{"formula": "trigonal In₃PAs₂", "sg": "P3m1", "case": "neutral missing phosphorus atom (VP), 24-atom supercell, referenced to the pure elements", "xc": "DFT-PBE", "remark": "doubtful: it includes the strain energy of another functional's geometry", "formation energy E_f [eV]": 1.87}
{"formula": "rhombohedral TlSbPBr", "sg": "R3m", "case": "neutral thallium-on-antimony antisite defect (TlSb), 28-atom supercell, referenced to the pure elements", "xc": "DFT-PBE", "remark": "doubtful: it includes the strain energy of another functional's geometry", "formation energy E_f [eV]": 0.21}
{"formula": "trigonal WMoN₂", "sg": "P3m1", "case": "neutral missing nitrogen atom (VN) (next to 1 Mo and 3 W), 36-atom supercell, referenced to the pure elements", "xc": "MACE-MPA-0 (machine-learned potential)", "formation energy E_f [eV]": 1.83}
{"formula": "tetragonal Cd₂SSe", "sg": "P4/mmm", "case": "neutral selenium-on-sulfur antisite defect (SeS), 32-atom supercell, referenced to the pure elements", "xc": "PBE+D4", "formation energy E_f [eV]": 0.28}
{"formula": "beta-Ge₃N₄", "case": "neutral missing nitrogen atom (VN) (site 1 of 2), 28-site supercell, μ_N at the N-rich limit", "xc": "MACE-MPA-0 (machine-learned potential)", "formation energy E_f [eV]": 1.93}
{"formula": "cubic Zr₄CN₃", "sg": "Pm3̄m", "case": "neutral missing nitrogen atom (VN), 32-atom supercell, referenced to the pure elements", "xc": "SevenNet-l3i5 (machine-learned potential)", "formation energy E_f [eV]": 3.17}
{"formula": "monoclinic NbS₂Cl₂", "sg": "C2/m", "case": "neutral missing niobium atom (VNb), 30-atom supercell, referenced to the pure elements", "xc": "PBE+D3(BJ)", "formation energy E_f [eV]": 5.47}
{"formula": "rock salt AgCl", "case": "neutral silver self-interstitial (Agᵢ), 32-site supercell, μ_Ag at the Ag-rich limit", "xc": "RPBE", "formation energy E_f [eV]": 1.72}
{"formula": "orthorhombic NbW₂Si₆", "sg": "C222", "case": "neutral missing silicon atom (VSi) (next to 3 Nb, 5 Si and 2 W), 36-atom supercell, referenced to the pure elements", "xc": "PET-OMAD-S (machine-learned potential)", "formation energy E_f [eV]": 1.51}
{"formula": "orthorhombic ThPt₂Si₂", "sg": "Immm", "case": "neutral silicon-on-platinum antisite defect (SiPt), referenced to the elemental phases, 25 atoms per supercell, biaxial ε_∥ = -1.2% in (100)", "xc": "DFT-r2SCAN", "remark": "doubtful: it includes the strain energy of another functional's geometry", "formation energy E_f [eV]": 1.93}
{"formula": "monoclinic Ga₂Al₃As₄Sb", "sg": "Cm", "case": "neutral missing arsenic atom (VAs) (site 2 of 4), 30-atom supercell, referenced to the pure elements", "xc": "DFT (LDA)", "remark": "doubtful: it includes the strain energy of another functional's geometry", "formation energy E_f [eV]": 4.19}
{"formula": "tetragonal Na₄Ag₄SeSTe₂", "sg": "I4mm", "case": "neutral missing sodium atom (VNa) (next to 4 Ag, 1 Se and 4 Te), 24-atom supercell, referenced to the pure elements", "xc": "DFT-r2SCAN", "formation energy E_f [eV]": 2.15}
{"formula": "GeSiCSn", "sg": "P63mc", "case": "neutral Sn-on-Si antisite, 32-atom cell, from the pure elements", "xc": "DFT-r2SCAN", "formation energy E_f [eV]": 1.50}
{"formula": "Zr3CN", "sg": "R3c", "case": "neutral C-on-N antisite, 30-atom cell, from the pure elements", "xc": "PET-OMat-S (machine-learned potential)", "formation energy E_f [eV]": 2.03}
{"formula": "rock salt BaS", "sg": "Fm3̄m", "case": "neutral missing sulfur atom (VS), 32-site supercell, μ_S at the S-rich limit", "xc": "DFT-PBEsol", "formation energy E_f [eV]": 4.36}
{"formula": "PtSSe", "case": "neutral missing selenium atom (VSe) in a sheet, 36-atom supercell, referenced to the pure elements", "xc": "DFT-PBEsol", "formation energy E_f [eV]": 1.82}
{"formula": "triclinic Si₃GeSn₂", "sg": "P1", "case": "neutral missing tin atom (VSn) (site 3 of 4), 24-atom supercell, referenced to the pure elements", "xc": "DFT (LDA)", "remark": "doubtful: it includes the strain energy of another functional's geometry", "formation energy E_f [eV]": 2.34}
{"formula": "monoclinic SnGeS₂Se₂", "sg": "C2/m", "case": "neutral missing selenium atom (VSe), 36-atom supercell, referenced to the pure elements", "xc": "PET-OMAD-S+D3(BJ) (machine-learned potential)", "formation energy E_f [eV]": 1.13}
{"formula": "trigonal HgZnSeTe", "sg": "P3m1", "case": "neutral missing selenium atom (VSe), 36-atom supercell, referenced to the pure elements", "xc": "MACE-MPA-0 (machine-learned potential)", "formation energy E_f [eV]": 1.70}
{"formula": "triclinic Ga₃AlAs₄", "sg": "P1", "case": "neutral arsenic self-interstitial (Asᵢ), 32-atom supercell, referenced to the pure elements", "xc": "PBE+D4", "remark": "doubtful: it includes the strain energy of another functional's geometry", "formation energy E_f [eV]": 2.99}
{"formula": "rhombohedral GaSc₃O₆", "sg": "R3̄", "case": "neutral missing scandium atom (VSc) (site 2 of 2), 40-atom supercell, referenced to the pure elements", "xc": "DFT-PBE", "formation energy E_f [eV]": 12.28}
{"formula": "tetragonal Si₃C", "sg": "P4̄m2", "case": "neutral missing silicon atom (VSi) (next to 4 Si), 32-site supercell, μ_Si at the Si-rich limit", "xc": "DFT-PBE", "formation energy E_f [eV]": -0.78}
{"formula": "SbP", "case": "neutral missing antimony atom (VSb) in a sheet, 32-atom supercell at +4.5% equibiaxial in-plane strain, antimony-rich environment", "xc": "DFT-PBEsol", "formation energy E_f [eV]": 0.88}
{"formula": "rhombohedral Hf₄CN₃", "sg": "R3̄m", "case": "neutral missing hafnium atom (VHf) (next to 6 N), 32-atom supercell, referenced to the pure elements", "xc": "optB88-vdW", "remark": "doubtful: it includes the strain energy of another functional's geometry", "formation energy E_f [eV]": 2.36}